Simulation summary

| crystal | space group | method | remark | result |
|---|---|---|---|---|
| Fe7InN2 | P4/mmm | LDA | - | magnetic moment 1.18 μB per atom |
| trigonal In2Ni2Cu | P-3m1, no. 164 | vdW-DF2 | doubtful: it includes the strain energy of another functional's geometry | formation energy 0.16 eV per atom |
| hexagonal ErP | P63/mmc, no. 194 | PBEsol | - | magnetic moment 1.39 μB per atom |
| rhombohedral AlNiSc2O6 | R3, no. 146 | v2-sregTM | - | density of states within about 0.2 eV of the Fermi level 0.412 states/eV per atom; spin polarisation near the Fermi level 100 %; largest spin moment on one atom 0.897 μB |